Within r2SCAN+rVV10, Y2ZnSe4 (space group Fd-3m) is found to have an enthalpy of formation of -1.8 eV atom⁻¹.
Within r2SCAN, BeB2Se4 (space group P42/m) is found to have a magnetic moment per atom of 0.0 μB/atom.
Within Boltzmann equation in PBEsol, CuScS2 (space group P3m1) (temperature: 300) is found to have a mean phonon contribution to the thermal conductivity κph (300 K, PBEsol) of 5.47 W/(m K).
ordered K0.5Li0.5BeF3 (space group P1) was studied in HSE06, where its calculated minimum direct band gap equals 10.01 eV.
CsHBr2 (space group Cmce) was studied in r2SCAN+rVV10, where its density ρ equals 3.37 g/cm^3, its signed distance to the hull of all other phases (positive above) equals 28 meV atom⁻¹ and its cohesive energy Ec equals 2.68 eV atom⁻¹.
Within r2SCAN, ScZn2Ga3 (space group P-3m1) is found to have a mean interband contribution to Im ε between 800 and 2500 nm of 89.3, a volume-normalized absorption cross-section of a small spherical particle in water, averaged over λ = 700–1350 nm of 2.1 μm² per μm³ and a volume-normalized absorption cross-section of a small spherical particle in water, averaged over λ = 400–700 nm of 8.6 μm² per μm³.
Within r2SCAN, ordered Na0.2Li0.8 (space group R-3m) is found to have an enthalpy of formation of 0.0 eV atom⁻¹.
BaPtP (space group P213) was studied in r2SCAN, where its spectral width of the hyperbolic region equals 0.00 eV, its chroma C* equals 3, its lightness index L* equals 70, its redness (a*) equals -3, its b* equals 0.00 and its smallest eigenvalue of the plasma frequency tensor equals 1.69 eV.
Ga3Nb3Si2O13 (space group P-62m) was studied in r2SCAN with independent particles and HSE06's gap, where absorption reaches 1 per μm (remark: 0.57 eV above the gap), where its photon energy at α = 1 × 10⁴ cm⁻¹ equals 2.71 eV.
KC4N3 (space group Pmmn) was studied in r2SCAN, where its density ρ equals 1.47 g/cm^3, its signed distance to the hull of all other phases (positive above) equals 315 meV atom⁻¹ and its cohesive energy Ec equals 5.59 eV atom⁻¹.
half-Heusler NbCoSb (space group F-43m) was studied in r2SCAN, where its flat-surface solar absorptance equals 53 %, its plasmonic quality factor −ε1/ε2 at 250 nm equals 0.13, its optical reflectance for 250 nm light equals 46 %, its luminous transmittance in daylight (10 nm film) equals 12 %, its difference in %R between polarizations (λ = 250 nm) equals 0 points and its principal plasma energy ratio ħω_p,mid/ħω_p,max equals 1.
KNaB2O4 (space group R3) was studied in r2SCAN, where its signed distance to the hull of all other phases (positive above) equals 26 meV atom⁻¹.
Within r2SCAN, Ba4H4ICl3 (space group P4mm) is found to have an electronic contribution to the dielectric constant from r2SCAN of 3.58.
NaAuSe (space group Pnma) was studied in r2SCAN+rVV10, where its lowest optical phonon frequency ω_opt(Γ) equals 18 cm-1 and its highest phonon frequency at Γ with the non-analytical term correction equals 243 cm-1.
Within r2SCAN, YSc6Os3 (space group P4/mmm) is found to have a V/N of 21 Å³ per atom.
Within r2SCAN, NaTl2BiF6 (space group Fm-3m) is found to have a magnetic moment per atom of 0.0 μB/atom.
PmNbO4 (space group C2/c) was studied in r2SCAN, where its percentage of the positive CTE contribution offset by negative-Grüneisen modes at room temperature (r2SCAN) equals 1 %.
Ba2TiSnO6 (space group Fm-3m) was studied in r2SCAN, of the electrons alone, at long wavelengths, where its optical index n equals 2.207 and its Δn equals 0.000.
Within r2SCAN, BaTi(BO3)2 (space group R-3m) is found to have a magnetic moment per atom of 0.0 μB/atom.
Within Boltzmann equation in PET-MAD (on a structure that the potential relaxed and DFT didn't), LiBeP (space group P4/nmm) (temperature: 300) is found to have a phonon mean free path at which the normalized cumulative κL reaches 0.5 (BTE with an MLFF, T = 300 K) of 12.6 nm.
Sr6MgH12Br2 (space group P-3) was studied in r2SCAN, where its V/N equals 16 Å³ per atom.
Cs2SeBr2Cl4 (space group I4/mmm) was studied in HSE06, where its calculated minimum direct band gap equals 3.12 eV.
Within r2SCAN, K2NaZn3P3 (space group P-6m2) (temperature: 300) is found to have a phonon thermal conductivity κph in the direction where it is highest, from the Boltzmann equation with r2SCAN at room temperature of 4.57 W/(m K), a minimum over directions of the r2SCAN lattice thermal conductivity (LTC) at room temperature of 1.25 W/(m K), a ratio of the largest to the smallest principal lattice thermal conductivity at room temperature calculated with r2SCAN of 3.6, a κL (avg., isotopically pure, 300 K, r2SCAN-BTE) of 3.54 W/(m K), a mean relative phonon linewidth at room temperature (BTE, r2SCAN) of 1.9 % and a mean free path above which phonons carry half of the heat at room temperature (Boltzmann transport, r²SCAN) of 13.2 nm.
TlCdCl3 (space group Pnma) was studied in r2SCAN+rVV10, where its density ρ equals 5.46 g/cm^3, its signed distance to the hull of all other phases (positive above) equals -30 meV atom⁻¹ and its cohesive energy Ec equals 2.90 eV atom⁻¹. Experiment gives TlCdCl3 (phase not stated) a density of 5.31 g/cm³.
Within r2SCAN, YRu3B2 (space group P6/mmm) is found to have an electrical resistivity at 300 K of 37 μΩ cm.
YTeSeS (space group Cmcm) was studied in r2SCAN+rVV10, where its magnetic moment per atom equals 0.0 μB/atom.
Within HSE06, GaGeS (space group R-3m) is found to have a calculated band gap of 0.8 eV.
Cd(NO3)Br (space group Pna21) was studied in r2SCAN+rVV10, where its V/N equals 17 Å³ per atom.
CaPtSn (space group Pnma) (element: Sn) was studied in PBEsol, harmonic, where its PBEsol frequency of the lowest zone-center optical mode (imaginary given as negative) equals 45 cm-1, its PBEsol maximum zone-center phonon frequency without the nonanalytic term equals 209 cm-1, its lowest phonon frequency at cell-doubling q-points (PBEsol, negative if imaginary) equals 31 cm-1, its largest imaginary phonon frequency from PBEsol (shown as negative, 0 if none) equals 0 cm-1, its maximum phonon frequency (PBEsol) equals 209 cm-1 and its average phonon wavenumber in GGA-PBEsol equals 128 cm-1.
Within HSE06, Na2SrCdBi2 (space group Pmc21) is found to have a calculated band gap of 0.0 eV.
Within r2SCAN, from the optical spectrum, PdCd2 (space group Pnma) is found to have an intraband plasma energy ħω_p of 6.52 eV.
NaLiAu (space group Pnma) (wavelength: 633, thickness: 10) was studied in PBE, from the optical spectrum, where its intraband plasma energy ħω_p equals 3.73 eV.